First-principles data

* Zr3HfO8 in I-42m, no. 121: DFT (PBEsol) lowest optical phonon at the zone centre (negative if imaginary) 83.94 cm⁻¹, lattice thermal conductivity across the c axis at 300 K 4.030 W/(m K), lattice thermal conductivity along the c axis at 300 K 3.198 W/(m K)
* Sc2Ti3Ir in R-3m: HISS lowest optical phonon at the zone centre (negative if imaginary) 105.1 cm⁻¹
* MgTi2Ta in Cmmm, no. 65: DFT (PBEsol) lowest optical phonon at the zone centre (negative if imaginary) 16.09 cm⁻¹
* SrHfF6 in R-3m: DFT (PBEsol) lowest optical phonon at the zone centre (negative if imaginary) -55.95 cm⁻¹, mean electronic relative permittivity 2.430, long-wavelength refractive index (mean over directions) 1.559, birefringence (extraordinary less ordinary index) 0.027
* Ta3NbRh4In2 in Amm2, no. 38, +1.6% (010) biaxial strain: DFT (r2SCAN) lowest optical phonon at the zone centre (negative if imaginary) 60.09 cm⁻¹
* Pd4S in P-421c, -1% uniaxial strain along [110]: SevenNet-l3i5 (machine-learned potential) lowest optical phonon at the zone centre (negative if imaginary) 44.44 cm⁻¹
* W2Mo4C5Si in P3m1, no. 156: PET-OMat-S (machine-learned potential) lowest optical phonon at the zone centre (negative if imaginary) 70.92 cm⁻¹
* CsAuS2 in P4/mbm: DFT (PBEsol) lowest optical phonon at the zone centre (negative if imaginary) 24.01 cm⁻¹, mean electronic relative permittivity 6.221, mean lattice thermal conductivity at 300 K 3.549 W/(m K), lattice thermal conductivity across the c axis at 300 K 0.916 W/(m K), lattice thermal conductivity along the c axis at 300 K 8.815 W/(m K), mean lattice thermal conductivity at 300 K with a single isotope of each element 3.576 W/(m K)
* ZrWS4 in P2/m: r²SCAN+D3(BJ) lowest optical phonon at the zone centre (negative if imaginary) 86.08 cm⁻¹
* SiC in Imm2, at 4 GPa: DFT (PBEsol) lowest optical phonon at the zone centre (negative if imaginary) 300.5 cm⁻¹, mean lattice thermal conductivity at 300 K 261.5 W/(m K), mean lattice thermal conductivity at 300 K with a single isotope of each element 283.1 W/(m K); vs experimental value: SiC (6H, P63mc) at ambient pressure: thermal conductivity = 4.9 W/(cm K), or 490 W/(m K) (300 K)
* ZnAl2SnSb4 in I-42m, no. 121: PET-OMAD-S (machine-learned potential) lowest optical phonon at the zone centre (negative if imaginary) 51.08 cm⁻¹
* HfPd2Au in I4/mmm, no. 139: DFT (PBEsol) lowest optical phonon at the zone centre (negative if imaginary) 104.6 cm⁻¹
* Cs4GaI5 in I4: DFT (r2SCAN) lowest optical phonon at the zone centre (negative if imaginary) 17.74 cm⁻¹, mean electronic relative permittivity 2.986, long-wavelength refractive index (mean over directions) 1.728, birefringence (extraordinary less ordinary index) -0.031
* BaCu2 in P6/mmm, no. 191, cell parameters taken from BaAu2: DFT (PBEsol) lowest optical phonon at the zone centre (negative if imaginary) 53.67 cm⁻¹
* Ba2H3Br in P-3m1, no. 164: DFT (PBEsol) lowest optical phonon at the zone centre (negative if imaginary) 70.66 cm⁻¹, mean electronic relative permittivity 4.566, long-wavelength refractive index (mean over directions) 2.137
* Nb3W2Mo2 in R-3m, no. 166: PET-OMAD-S (machine-learned potential) lowest optical phonon at the zone centre (negative if imaginary) 123.0 cm⁻¹